Calculations on Ni2CoFeB2 [Fmm2, orthorhombic] with r2SCAN (remark: the magnetic order is undecided) yield an energy of the lowest non-ferromagnetic order relative to the ferromagnetic state of 4 meV per magnetic atom. With r2SCAN, we obtain for Fe2Ba3B4C4AsP [Aea2, orthorhombic] an energy of the lowest non-ferromagnetic order relative to the ferromagnetic state of -276 meV per magnetic atom. With r2SCAN+rVV10, we obtain for AgCu2SbO4 [Pm] an energy of the lowest non-ferromagnetic order relative to the ferromagnetic state of -38 meV per magnetic atom. With r2SCAN, we obtain for AlZnMn2 [Fm-3m, cubic] an energy of the lowest non-ferromagnetic order relative to the ferromagnetic state of 12 meV per magnetic atom. Calculations on Rh3MnSb4 [P2/m, monoclinic] with r2SCAN+rVV10 yield an energy of the lowest non-ferromagnetic order relative to the ferromagnetic state of -30 meV per magnetic atom. With r2SCAN, we obtain for AuPdV [Pmmn, orthorhombic] an energy of the lowest non-ferromagnetic order relative to the ferromagnetic state of -171 meV per magnetic atom. Calculations on GeTcO4 [Cmmm, orthorhombic] with r2SCAN yield an energy of the lowest non-ferromagnetic order relative to the ferromagnetic state of -154.4 meV per magnetic atom. Calculations on TiP3N6 [C2/c] with r2SCAN+rVV10 (remark: the magnetic order is undecided) yield an energy of the lowest non-ferromagnetic order relative to the ferromagnetic state of 2 meV per magnetic atom. Calculations on Al16CrTi15 [P4/mmm, tetragonal] with r2SCAN yield an energy of the lowest non-ferromagnetic order relative to the ferromagnetic state of 86 meV per magnetic atom. Calculations on IrGd2O5 [C2/m, monoclinic] with r2SCAN yield an energy of the lowest non-ferromagnetic order relative to the ferromagnetic state of -4 meV per magnetic atom. With r2SCAN, we obtain for GaCuMn2 [P4/mmm, tetragonal] an energy of the lowest non-ferromagnetic order relative to the ferromagnetic state of -18.4 meV per magnetic atom. With r2SCAN+U, we obtain for NbScNi2O6 [P-1, triclinic] an energy of the lowest non-ferromagnetic order relative to the ferromagnetic state of -86 meV per magnetic atom. With r2SCAN+U, we obtain for CrAlCuO4 [C2/c, monoclinic] an energy of the lowest non-ferromagnetic order relative to the ferromagnetic state of -74 meV per magnetic atom. With r2SCAN, we obtain for Zn2Cu3O5 [C2, monoclinic] an energy of the lowest non-ferromagnetic order relative to the ferromagnetic state of -51 meV per magnetic atom. With r2SCAN, we obtain for Cr2SmSi2 [I4/mmm, tetragonal] (remark: 4f moments left out) an energy of the lowest non-ferromagnetic order relative to the ferromagnetic state of -322 meV per magnetic atom. Calculations on PdCu7O6 [C2/m, monoclinic] with r2SCAN+U yield an energy of the lowest non-ferromagnetic order relative to the ferromagnetic state of -19 meV per magnetic atom.